{"compound": "rhombohedral Ag2GeTeO6", "space_group": "R3", "method": "r²SCAN+D3(BJ)-ATM", "calculated lowest direct bandgap [eV]": 0.859}
{"compound": "InGaAl2P2Sb2", "space_group": "P2", "system": "+1.2% biaxial strain in the (001) plane", "method": "GLLB-SC", "calculated lowest direct bandgap [eV]": 0.782}
{"compound": "orthorhombic ordered Ga0.8Al0.2P0.8As0.2", "space_group": "Imm2", "system": "biaxially strained by -1.6% in the (010) plane", "method": "BEEF-vdW", "calculated lowest direct bandgap [eV]": 1.370}
{"compound": "antifluorite Mg2Si", "system": "strained +4.5% in shear between [001] and [110]", "method": "HSE12", "calculated lowest direct bandgap [eV]": 2.471, "experimental value": "unstrained Mg2Si (Fm-3m): smallest direct gap = 2.17 eV"}
{"compound": "orthorhombic In5N2P2As", "space_group": "Imm2", "method": "EV93", "remark": "doubtful: the gap is so narrow that the bands may be crossed or inverted", "calculated lowest direct bandgap [eV]": 0.049}
{"compound": "rhombohedral CdIn2GeO6", "space_group": "R-3", "system": "using the CdIn2SnO6 cell parameters", "method": "HSE06", "calculated lowest direct bandgap [eV]": 2.053}
{"compound": "monoclinic Sr3Zn2P4", "space_group": "C2/m", "system": "using the Ba3Zn2P4 cell parameters", "method": "B3LYP", "calculated lowest direct bandgap [eV]": 1.018}
{"compound": "triclinic SbBr3", "space_group": "P-1", "system": "at 3 GPa", "method": "evGW0@r²SCAN", "calculated lowest direct bandgap [eV]": 3.052}
{"compound": "monoclinic BiAsTe3", "space_group": "P2_1/m", "method": "PBE0-1/3", "remark": "doubtful: the k-mesh, or the interpolation on it, may be too coarse", "calculated lowest direct bandgap [eV]": 1.902}
{"compound": "orthorhombic ordered Ge0.25Si0.75", "space_group": "Pmmn", "system": "(001)-plane biaxial strain: +3%, cell clamped out of plane", "method": "GFN1-xTB (tight binding)", "calculated lowest direct bandgap [eV]": 0.504}
{"compound": "rhombohedral ordered MoS0.5SeTe0.5", "space_group": "R3m", "system": "biaxially strained by -2.4% in the (0001) plane", "method": "LC-ωPBE", "calculated lowest direct bandgap [eV]": 4.855}
{"compound": "Cd2SSe", "space_group": "I41/amd", "system": "+0.75% biaxial strain in the (001) plane", "method": "HSE06", "calculated lowest direct bandgap [eV]": 1.421, "E_strained − E_unstrained [meV/atom]": 0.951, "average of the two in-plane principal stresses (tension taken as positive) [GPa]": 0.929}